Al2Zn2MgBa (space group No. 164), In_{Zn} defect, site fraction 1/8
functional: PBEsol
density of states N(E) averaged over approximately EF ± 0.4 eV: 0.466 states/eV per atom

HfSeTe (space group No. 12), Hf_{i}⁰ defect, 36-atom simulation cell
functional: r²SCAN
density of states N(E) averaged over approximately EF ± 0.4 eV: 0.313 states/eV per atom

Mo2WNbSe8 (space group No. 8), V_{Se}⁰ defect (site 4 of 8), 24-atom simulation cell
functional: rVV10
density of states N(E) averaged over approximately EF ± 0.4 eV: 0.456 states/eV per atom

Rh8Sr3B6 (space group No. 69), V_{Rh}⁰ defect (site 1 of 3), 34-atom simulation cell
functional: HSE06
density of states N(E) averaged over approximately EF ± 0.4 eV: 0.222 states/eV per atom

TiCo2Al3 (space group P4/mmm), neutral Ti-on-Co antisite, 24-atom cell
functional: HSE06
density of states N(E) averaged over approximately EF ± 0.4 eV: 0.392 states/eV per atom

Ru7Rh2Ni (space group P3m1)
functional: optB86b-vdW
density of states N(E) averaged over approximately EF ± 0.4 eV: 1.038 states/eV per atom

NbTiCAs (space group No. 164), C_{As}⁰ defect, 32-atom simulation cell
functional: optB88-vdW
density of states N(E) averaged over approximately EF ± 0.4 eV: 0.336 states/eV per atom

In3As2Sb (space group No. 164), Sb_{As}⁰ defect, 24-atom simulation cell
functional: HSE06
density of states N(E) averaged over approximately EF ± 0.4 eV: 0.419 states/eV per atom

Ge10SiC (space group Cm), neutral Si interstitial, 36-atom cell
functional: PBEsol
density of states N(E) averaged over approximately EF ± 0.4 eV: 0.105 states/eV per atom

Ag3Pt (space group No. 221), Cu_{Ag} defect, site fraction 1/24
functional: r²SCAN
density of states N(E) averaged over approximately EF ± 0.4 eV: 0.297 states/eV per atom

Zn2AuMg5 (space group No. 69), V_{Mg}⁰ defect (6-fold site), 32-atom simulation cell
functional: PBEsol
density of states N(E) averaged over approximately EF ± 0.4 eV: 0.326 states/eV per atom

β1-Cu3Al (space group Fm-3m)
functional: HSE03
density of states N(E) averaged over approximately EF ± 0.4 eV: 0.235 states/eV per atom

Mn5Si3-type Zr5Si3
functional: MS-B86bl
density of states N(E) averaged over approximately EF ± 0.4 eV: 0.505 states/eV per atom

In8N5As3 (space group No. 156)
functional: PBEsol
density of states N(E) averaged over approximately EF ± 0.4 eV: 0.116 states/eV per atom

Ni4SrO8 (space group No. 166)
functional: LDA+U
density of states N(E) averaged over approximately EF ± 0.4 eV: 0.302 states/eV per atom
spin polarization around the Fermi energy: 13.85 %
maximum local spin moment: 1.721 μB

Cr2WTiN2 (space group No. 99)
functional: vdW-DF-cx
density of states N(E) averaged over approximately EF ± 0.4 eV: 0.420 states/eV per atom

ordered Pt2Al1.5In1.5 (space group No. 8)
functional: mTASK
density of states N(E) averaged over approximately EF ± 0.4 eV: 0.169 states/eV per atom

PtMg2SrGe (space group No. 107), V_{Sr}⁰ defect, 25-atom simulation cell
functional: r²SCAN
density of states N(E) averaged over approximately EF ± 0.4 eV: 0.447 states/eV per atom

L10 IrV, Zn_{Ir} defect, site fraction 1/16
functional: HSE06
remark: doubtful: the cells may differ in a second way, such as a distortion that only some of them made, so their differences needn't come from the stated change
density of states N(E) averaged over approximately EF ± 0.4 eV: 0.552 states/eV per atom

Heusler SnNi2Nb, Ga_{Sn} defect, site fraction 1/8
functional: HSE06
remark: doubtful
density of states N(E) averaged over approximately EF ± 0.4 eV: 0.325 states/eV per atom

PbSn3Si2 (space group No. 119)
functional: r2SCAN+rVV10
density of states N(E) averaged over approximately EF ± 0.4 eV: 0.094 states/eV per atom

Y2TaPd9 (space group P4/mmm), neutral B interstitial, 24-atom cell
functional: PBEsol
density of states N(E) averaged over approximately EF ± 0.4 eV: 0.547 states/eV per atom

ZnAuPdSc (space group No. 216), Au_{Pd}⁰ defect, 32-atom simulation cell
functional: r²SCAN
density of states N(E) averaged over approximately EF ± 0.4 eV: 0.451 states/eV per atom

Ga3Y (space group No. 166), Cd_{Ga} defect (12-fold site), site fraction 1/36
functional: BEEF-vdW
density of states N(E) averaged over approximately EF ± 0.4 eV: 0.327 states/eV per atom

Sr2AuZn4Sn3 (space group P-4m2), neutral Sn vacancy (4-fold site), 30-atom cell
functional: r²SCAN
density of states N(E) averaged over approximately EF ± 0.4 eV: 0.357 states/eV per atom

Y4SnSbSeS (space group P2/m)
functional: r2SCAN+SOC
density of states N(E) averaged over approximately EF ± 0.4 eV: 0.280 states/eV per atom

SnIn3Pd12 (space group No. 123), V_{Pd}⁰ defect (site 5 of 5), 32-atom simulation cell
functional: r2SCAN+SOC
density of states N(E) averaged over approximately EF ± 0.4 eV: 0.633 states/eV per atom

Mo2NbTa2S10 (space group No. 1)
functional: optB86b-vdW
density of states N(E) averaged over approximately EF ± 0.4 eV: 0.429 states/eV per atom

GaNb3N (space group No. 63)
functional: r2SCAN-L
density of states N(E) averaged over approximately EF ± 0.4 eV: 0.477 states/eV per atom

Pb6AgZnLa10 (space group No. 162)
functional: r²SCAN
density of states N(E) averaged over approximately EF ± 0.4 eV: 0.973 states/eV per atom
Voigt–Reuss–Hill shear modulus: 21.98 GPa
Young's modulus (Voigt–Reuss–Hill average): 57.19 GPa
isotropic Poisson ratio (VRH): 0.301
longitudinal sound velocity vl (polycrystalline): 3.117 km s⁻¹
transverse elastic wave velocity in the polycrystal: 1.663 km s⁻¹

Sc4As3Te (space group Cmmm), I substituting for Te, 1 in 4
functional: rev-vdW-DF2
density of states N(E) averaged over approximately EF ± 0.4 eV: 0.352 states/eV per atom

Al5CuCo4 (space group No. 123)
functional: MS2
density of states N(E) averaged over approximately EF ± 0.4 eV: 0.366 states/eV per atom